Simulation summary

(10-10)-oriented wurtzite SZn surface, film thickness 10.0 Å
functional: HSE06@PBE
electron affinity: 3.48 eV
experiment: SZn (phase not stated): electron affinity = 3.9 eV (300 K)

(010)-oriented GeN2OSi surface (space group Cm), film thickness 6.0 Å
functional: GGA-PBE
E_surf: 1.75 J/m^2

O8TiZr3 (space group P-43m)
functional: GGA-PBE
average electronic part of the relative permittivity: 5.808

As2Ga2In3P3 (space group Cm)
functional: GGA-PBEsol
CBM effective mass: 0.03 m₀